Simulation summary

Cd7Sn in #225 | r²SCAN | density of electronic states g(E) within roughly 0.2 eV on either side of the Fermi level: 0.336 states/eV per atom
LaCu2Ag3 in P6/mmm, on the lattice of LaPt2Ag3 | r2SCAN+rVV10 | density of electronic states g(E) within roughly 0.2 eV on either side of the Fermi level: 0.496 states/eV per atom
CrRh3 in #221 | r2SCAN-L | density of electronic states g(E) within roughly 0.2 eV on either side of the Fermi level: 1.058 states/eV per atom | mean Fermi speed: 4.620 10⁵ m/s | DOS spin polarization near EF: 24.17 % | maximum atom-resolved spin moment: 2.360 μB
HfPt2 in #139 | GGA-PBEsol | density of electronic states g(E) within roughly 0.2 eV on either side of the Fermi level: 0.583 states/eV per atom | mean Fermi speed: 4.211 10⁵ m/s | G_VRH: 44.42 GPa | isotropic Young's modulus in the Voigt–Reuss–Hill (VRH) scheme: 124.7 GPa | ν_VRH: 0.404
YTiPt4Al2 in #187 | r²SCAN | density of electronic states g(E) within roughly 0.2 eV on either side of the Fermi level: 0.623 states/eV per atom
Zr2SSe2Te in #156 | HSE | density of electronic states g(E) within roughly 0.2 eV on either side of the Fermi level: 0.124 states/eV per atom
PdNiGe2Si2 in #166, on the lattice of CoNiGe2Si2 | DFT-LDA | density of electronic states g(E) within roughly 0.2 eV on either side of the Fermi level: 0.322 states/eV per atom
Ti2PdAu in #225 | r²SCAN | density of electronic states g(E) within roughly 0.2 eV on either side of the Fermi level: 1.569 states/eV per atom | mean Fermi speed: 2.869 10⁵ m/s
La2ScZrP4 in #10 | HSE | density of electronic states g(E) within roughly 0.2 eV on either side of the Fermi level: 0.209 states/eV per atom
Mg2NbZn3 in #123 | r²SCAN | density of electronic states g(E) within roughly 0.2 eV on either side of the Fermi level: 0.380 states/eV per atom | intraband plasma frequency ωp (isotropic average): 5.115 eV | ωp (basal plane): 5.457 eV | unscreened plasma frequency along c: 4.352 eV | (ρλ)_avg over directions: 13.32 10⁻¹⁶ Ω m² | bulk resistivity × MFP, basal plane: 11.87 10⁻¹⁶ Ω m²
nickel disilicide in #58 | DFT-LDA | density of electronic states g(E) within roughly 0.2 eV on either side of the Fermi level: 0.296 states/eV per atom
CaYIrRh3 in #160, +1.2% shear strain between [0001] and [1-100] | LAK | density of electronic states g(E) within roughly 0.2 eV on either side of the Fermi level: 0.777 states/eV per atom
LaTiNi2 in #38 | GGA-PBEsol (remark: doubtful: the average over energy may be far from the value at the Fermi level itself, and can even change the other way) | density of electronic states g(E) within roughly 0.2 eV on either side of the Fermi level: 1.040 states/eV per atom
AuAg in #129 | WC | density of electronic states g(E) within roughly 0.2 eV on either side of the Fermi level: 0.303 states/eV per atom | mean Fermi speed: 11.16 10⁵ m/s
Pt5In in #189, -1.6% biaxial strain in the (0001) plane | HSE | density of electronic states g(E) within roughly 0.2 eV on either side of the Fermi level: 0.662 states/eV per atom | strain energy Es: 9.182 meV atom⁻¹ | mean in-plane normal stress in the tension-positive convention: -6.470 GPa
Hf2AgCu in #123 | WC | density of electronic states g(E) within roughly 0.2 eV on either side of the Fermi level: 1.044 states/eV per atom | mean Fermi speed: 4.168 10⁵ m/s
VAl2 in #191 | rSCAN | density of electronic states g(E) within roughly 0.2 eV on either side of the Fermi level: 0.977 states/eV per atom | mean Fermi speed: 2.274 10⁵ m/s
InSnSb in P63mc, +1.2% uniaxial strain along [0001] | HSE | density of electronic states g(E) within roughly 0.2 eV on either side of the Fermi level: 0.350 states/eV per atom | strain energy Es: 0.599 meV atom⁻¹ | σ (uniaxial, tension positive): 0.582 GPa
VCrB2 in #38, at 10 GPa | AM05 | density of electronic states g(E) within roughly 0.2 eV on either side of the Fermi level: 0.525 states/eV per atom | mean Fermi speed: 3.660 10⁵ m/s
CaAg3Ga2 in #65, +1% biaxial strain in the (001) plane | HISS | density of electronic states g(E) within roughly 0.2 eV on either side of the Fermi level: 0.260 states/eV per atom | strain energy Es: 1.679 meV atom⁻¹ | mean in-plane normal stress in the tension-positive convention: 1.301 GPa
PtZn3 in #194 | HSE | density of electronic states g(E) within roughly 0.2 eV on either side of the Fermi level: 0.286 states/eV per atom
CdAgBi in #186 | r²SCAN | density of electronic states g(E) within roughly 0.2 eV on either side of the Fermi level: 0.356 states/eV per atom
Rh2PdZn3 in P4/mmm, +0.5% biaxial strain in the (100) plane | HSE | density of electronic states g(E) within roughly 0.2 eV on either side of the Fermi level: 0.291 states/eV per atom | strain energy Es: 0.489 meV atom⁻¹ | mean in-plane normal stress in the tension-positive convention: 1.103 GPa
MnCoPtNi in #47, -1.5% biaxial strain in the (001) plane | WC | density of electronic states g(E) within roughly 0.2 eV on either side of the Fermi level: 1.366 states/eV per atom | mean Fermi speed: 2.444 10⁵ m/s | DOS spin polarization near EF: 4.62 % | maximum atom-resolved spin moment: 3.136 μB